DFT results

With scalar-relativistic Hartree-Fock, we obtain for an isolated pair of neutral Sr and Pb atoms (lowest electronic state found, relative to the separate atoms) (remark: not checked against measurements) an interaction energy at a separation of 0.35 Å of 10576.9 eV, an interaction energy at a separation of 0.4 Å of 7303.4 eV, an interaction energy at a separation of 0.45 Å of 5127.8 eV, an interaction energy at a separation of 0.5 Å of 3664.7 eV, an interaction energy at a separation of 0.6 Å of 2015.6 eV and an interaction energy at a separation of 0.7 Å of 1193.4 eV.